DFT results

formula	space group	system	experiment	functional	result
Ge3Si3N8	P-6	-1% biaxial strain in the (0001) plane	-	DFT-PBEsol	unit-cell parameter a 7.758 angstrom; c 3.009 angstrom; density ρ 4.385 g/cm3; mean NN distance 1.758 angstrom; shortest center-to-vertex distance in the Si coordination polyhedron 1.725 angstrom; longest center-to-vertex distance in the Si coordination polyhedron 1.753 angstrom
intermetallic MoFeSn	P6$_3$/mmc	(0001)-plane biaxial strain: -2%	-	DFT-PBEsol	unit-cell parameter a 4.374 angstrom; c 5.399 angstrom; density ρ 10.04 g/cm3; mean NN distance 2.583 angstrom; shortest center-to-vertex distance in the Mo coordination polyhedron 2.700 angstrom; longest center-to-vertex distance in the Mo coordination polyhedron 2.863 angstrom
Mo	-	-	a = 3.14 Å (bcc, 293 K), density = 10.2 g/cm³ (bc cubic, 293 K)	DFT-PBE	unit-cell parameter a 3.162 angstrom; density ρ 10.08 g/cm3; mean NN distance 2.738 angstrom
gadolinium platinum nickel phosphide Gd$_2$PtNiP$_2$	Pmc2$_1$	-	-	PBE+U	unit-cell parameter a 3.964 angstrom; b-axis lattice constant 8.084 angstrom; c 6.975 angstrom
MoSiC2	P63mc	at 6 GPa	-	DFT-PBE	unit-cell parameter a 3.084 angstrom; c 11.09 angstrom; density ρ 5.380 g/cm3; mean NN distance 1.919 angstrom; average distance from the Mo site to its 4 nearest neighbors 2.039 angstrom
chromium nitride CrN	I4/mmm	(001)-plane biaxial strain: -1.2%	unstrained CrN (NaCl type, Fm-3m): density = 6.1 g/cm³ (X-ray density, X-ray powder diffraction)	DFT (LDA)	unit-cell parameter a 2.810 angstrom; c 4.025 angstrom; density ρ 6.899 g/cm3; mean NN distance 1.987 angstrom; shortest center-to-vertex distance in the N coordination polyhedron 1.987 angstrom; longest center-to-vertex distance in the N coordination polyhedron 2.013 angstrom
hafnium zirconium oxide Hf$_3$ZrO$_8$	Amm2	-	-	DFT-PBEsol	unit-cell parameter a 3.561 angstrom; b-axis lattice constant 7.120 angstrom; c 10.28 angstrom; density ρ 9.611 g/cm3; mean NN distance 2.061 angstrom; shortest center-to-vertex distance in the Zr coordination polyhedron 2.071 angstrom
intermetallic Eu$_4$CoSn$_{12}$	Im-3m	-	-	PBE+U	unit-cell parameter a 9.716 angstrom